According to HSE12s, LaCo2As2 (Fmmm, no. 69) has a computed E_g of 0.00 eV.
At the evGW0@r²SCAN level, Ba3SrC8 (C2, no. 5) shows a computed E_g of 4.35 eV.
According to HSE06, RbC2N2I3 (Pmmn, no. 59) has a computed E_g of 4.15 eV.
At the DD-RSH-CAM level, BeGePAs (I2_12_12_1, no. 24) shows a computed E_g of 1.43 eV.
According to HSE06, Hf3PtCu2 (P4/mmm, no. 123) has a computed E_g of 0.00 eV.
At the HSEsol level, Rb2MgCdF6 (Fm-3m) shows a computed E_g of 7.18 eV.
According to r2SCAN, K2Tl3InCl6 (C2, no. 5) has a computed E_g of 3.02 eV.
According to HSE06, AgZn2AlTe4 (I-42m) (at 1.5 GPa) has a computed E_g of 2.11 eV.
According to HSE06, Ag2MnGeS4 (I-4, no. 82) has a computed E_g of 2.34 eV.
According to r²SCANh, Cs2KRbCa4Sb4 (I4mm, no. 107) (-1.5% uniaxial strain along [100]) has a computed E_g of 2.37 eV.
At the HISS level, Mg2Zn3SSe4 (R3m, no. 160) shows a computed E_g of 3.21 eV.
According to PBEsol, TiCo3Ga4 (P4/mmm) (on the lattice of MnCo3Ga4) has a computed E_g of 0.00 eV.